Simulation summary

formula, space group, functional, remark, result
Li4Cr3Nb2V3O16, "Cm, no. 8", r2SCAN+U, -, nearest neighbours (Li–O) 1.78 Å; nearest neighbours (V–O) 1.93 Å; nearest neighbours (Nb–O) 1.94 Å; nearest neighbours (Cr–O) 1.95 Å
MnFe15, "Pm-3m, no. 221", DFT-r2SCAN, -, plasma frequency 4.01 eV; rms Fermi velocity 3.92 ×10⁵ m/s; resistivity times mean free path 13.3 ×10⁻¹⁶ Ω m²; spin polarisation of current 22 %
LaGdTl6, "P4/mmm, no. 123", DFT-r2SCAN, -, nearest neighbours (Gd–Tl) 3.36 Å; nearest neighbours (Tl–Tl) 3.36 Å; nearest neighbours (La–Tl) 3.40 Å
SrY2Se3, "Immm, no. 71", r2SCAN+rVV10, "metallic, and in good metals electrons carry most of the heat", bulk over shear modulus 1.75; longitudinal sound speed 4.81 km/s; transverse sound speed 2.74 km/s; mean sound speed 3.05 km/s; Debye temperature 309 K; minimum lattice thermal conductivity 0.66 W/(m K)
La2MgNi3Sb4, "P-4m2, no. 115", DFT-r2SCAN, -, states at the Fermi level 0.35 per eV per atom
HfCr2Pt9, "P4/mmm, no. 123", DFT-r2SCAN, -, elastic constant (C11) 337 GPa; elastic constant (C12) 189 GPa; elastic constant (C13) 190 GPa; elastic constant (C33) 337 GPa; elastic constant (C44) 110 GPa; elastic constant (C66) 112 GPa
SrLaMnRuO6, "Pc, no. 7", DFT-r2SCAN, -, mean spins with what they induce (Mn) 4.44 μB; mean spins with what they induce (Ru) 2.44 μB
Ti5Ta2Co2Zn, "P4/mbm, no. 127", DFT-r2SCAN, -, mean Bader basin volume (Ti) 11.0 Å³; mean Bader basin volume (Ta) 22.6 Å³; mean Bader basin volume (Co) 17.9 Å³; mean Bader basin volume (Zn) 20.0 Å³